First-principles data

compound & symmetry & method & clamped-ion dielectric permittivity ε(∞) \\
\hline
CaI3(SCN) & P2_1/m, no. 11 & DFT-r2SCAN & 3.93 \\
sodium beryllium fluoride (NaBeF3) & C2/c, no. 15 & DFT-r2SCAN & 1.83 \\